formula & space group & case & functional & result \\
\hline
Mg4GeSe5 & I4/m & under biaxial strain of +1.5% in the (001) plane & TPSS & total energy per atom referenced to zero strain 3.095 meV/atom; average in-plane stress (σxx + σyy)/2 (tensile > 0) 2.035 GPa \\
ZnO & R3m & +3% uniaxial strain along [0001] & Tersoff (force field) & total energy per atom referenced to zero strain 5.027 meV/atom; axial stress under uniaxial loading (tensile positive) 4.703 GPa \\
ordered In0.5Ga0.5N & R-3m & under biaxial strain of +1.6% in the (10-10) plane & N12 & total energy per atom referenced to zero strain 4.746 meV/atom; average in-plane stress (σxx + σyy)/2 (tensile > 0) 5.032 GPa \\
TaNiGa & F-43m & under biaxial strain of -2% in the (001) plane & optB88-vdW & total energy per atom referenced to zero strain 12.00 meV/atom; average in-plane stress (σxx + σyy)/2 (tensile > 0) -6.213 GPa \\
ordered Ba0.5Ca0.5Sr2InO & I4/mmm & shear strain of +1.12% between the [001] and [100] directions & MACE-MPA-0 (machine-learned potential) & total energy per atom referenced to zero strain 0.370 meV/atom; σ_shear 0.369 GPa \\
ordered Ga0.75Al0.25P0.5As0.5 & Fmm2 & shear strain of +3.6% between the [010] and [001] directions & LDA & total energy per atom referenced to zero strain 5.152 meV/atom; σ_shear 2.166 GPa \\
AgTaCl6 & R-3 & +0.75% biaxial strain in the (0001) plane & PBEsol & total energy per atom referenced to zero strain 0.230 meV/atom; average in-plane stress (σxx + σyy)/2 (tensile > 0) 0.196 GPa \\
ordered Cs0.5RbK0.5S & P-4m2 & [100] axis strained by +3.6%, remaining dimensions unchanged & PBEsol+D3(BJ) & total energy per atom referenced to zero strain 4.552 meV/atom; axial stress under uniaxial loading (tensile positive) 1.093 GPa \\